DFT results

Q: What does scalar-relativistic LDA give for a two-atom system of uncharged Lu and Tl in free space (state: lowest found, energy reference: free atoms) (remark: not checked against measurements)?
A: The interaction energy ΔE_int at 0.45 Å is 7605.3 eV, the interaction energy ΔE_int at 0.5 Å is 5343.2 eV, the interaction energy ΔE_int at 0.6 Å is 2715.9 eV, the interaction energy ΔE_int at 0.7 Å is 1494.1 eV, the interaction energy ΔE_int at 0.8 Å is 859.7 eV and the interaction energy ΔE_int at 0.9 Å is 512.1 eV.

Q: What does scalar-relativistic LDA give for a two-atom system of uncharged H and S in free space (state: lowest found, energy reference: free atoms) (remark: not checked against measurements)?
A: The interaction energy ΔE_int at 0.25 Å is 268.9 eV, the interaction energy ΔE_int at 0.3 Å is 190.6 eV, the interaction energy ΔE_int at 0.35 Å is 140.4 eV, the interaction energy ΔE_int at 0.4 Å is 105.4 eV, the interaction energy ΔE_int at 0.45 Å is 79.48 eV and the interaction energy ΔE_int at 0.5 Å is 59.80 eV.

Q: What does scalar-relativistic PBE0 give for a two-atom system of uncharged Ga and Tl in free space (state: lowest found, energy reference: free atoms) (remark: not checked against measurements; lacks spin-orbit coupling, which matters here)?
A: The interaction energy ΔE_int at 1.8 Å is 5.248 eV, the interaction energy ΔE_int at 2 Å is 1.395 eV, the interaction energy ΔE_int at 2.2 Å is -0.274 eV and the interaction energy ΔE_int at 2.4 Å is -0.931 eV.

Q: What does scalar-relativistic r²SCAN give for a two-atom system of uncharged Ge and Mo in free space (state: lowest found, energy reference: free atoms) (remark: not checked against measurements)?
A: The interaction energy ΔE_int at 0.7 Å is 620.3 eV, the interaction energy ΔE_int at 0.8 Å is 373.0 eV, the interaction energy ΔE_int at 0.9 Å is 234.7 eV, the interaction energy ΔE_int at 1 Å is 150.7 eV, the interaction energy ΔE_int at 1.1 Å is 97.57 eV and the interaction energy ΔE_int at 1.2 Å is 63.28 eV.

Q: What does scalar-relativistic LDA give for a two-atom system of uncharged Rb and Mo in free space (state: lowest found, energy reference: free atoms) (remark: not checked against measurements)?
A: The interaction energy ΔE_int at 1.4 Å is 36.11 eV, the interaction energy ΔE_int at 1.5 Å is 23.90 eV, the interaction energy ΔE_int at 1.6 Å is 15.60 eV, the interaction energy ΔE_int at 1.8 Å is 6.531 eV, the interaction energy ΔE_int at 2 Å is 2.829 eV and the interaction energy ΔE_int at 2.2 Å is 1.063 eV.

Q: What does scalar-relativistic ωB97M-V give for a two-atom system of uncharged Na and Ni in free space (state: lowest found, energy reference: free atoms) (remark: not checked against measurements)?
A: The interaction energy ΔE_int at 0.45 Å is 823.0 eV, the interaction energy ΔE_int at 0.5 Å is 599.6 eV, the interaction energy ΔE_int at 0.6 Å is 340.5 eV, the interaction energy ΔE_int at 0.7 Å is 206.6 eV, the interaction energy ΔE_int at 0.8 Å is 128.0 eV and the interaction energy ΔE_int at 0.9 Å is 78.45 eV.

Q: What does scalar-relativistic Hartree-Fock give for an isolated pair of neutral Sr and Cd atoms (lowest electronic state found, relative to the separate atoms) (remark: not checked against measurements)?
A: The interaction energy ΔE_int at 3.5 Å is 0.294 eV.

Q: What does scalar-relativistic Hartree-Fock give for an isolated pair of neutral Se and Zr atoms (lowest electronic state found, relative to the separate atoms) (remark: not checked against measurements)?
A: The interaction energy ΔE_int at 1.3 Å is 51.62 eV, the interaction energy ΔE_int at 1.4 Å is 34.54 eV, the interaction energy ΔE_int at 1.5 Å is 22.71 eV, the interaction energy ΔE_int at 1.6 Å is 14.05 eV, the interaction energy ΔE_int at 1.8 Å is 3.883 eV and the interaction energy ΔE_int at 2 Å is -0.762 eV.